HfSnO₄, thin (010)-oriented layer, approximately 7 Å in thickness, {100}-oriented with respect to the parent tetragonal axes by DFT (PBEsol) → electron affinity χ 5.48 eV
Ti₃NbCo₈ [P-4m2], neutral titanium vacancy defect (next to 12 Co, 2 Nb and 2 Ti), 24-site supercell, all Δμ = 0 relative to the elemental phases by rev-vdW-DF2 (remark: doubtful: it includes the strain energy of another functional's geometry) → energy of formation 2.70 eV
Al3PAs2 [P3m1] by DFT (r2SCAN) → elastic stiffness coefficient c13 39.76 GPa, elastic stiffness coefficient c33 162.1 GPa, elastic stiffness coefficient c44 41.54 GPa, νH 0.255, Vickers hardness (empirical model) 7.113 GPa, vL (polycrystal) 6.609 km/s
NbSiC₂(10-10) surface [P6₃mc], 11.0-Å-thick slab by DFT (LDA) → workfunction 4.02 eV